Calculated properties

r²SCAN gives the recoil ejection of F from the surface of initially bare Si(100), with buckled dimers (p(2×2)), then modified (added F: 16.9 per nm²) (kick along the outward normal to the F atom, which has 1 F-Si bond to the surface and is outermost, 1.18 nm² cell at 0 K) a d(F–Si) for the bond to the surface before the kick of 1.59 Å and a Bader charge on the kicked F atom before the kick of -0.83 e.